Computed values

Rb2KTlBr4 [P2/m] / HSE06 / lowest optical phonon frequency at Γ (imaginary shown as negative): 30.52 1/cm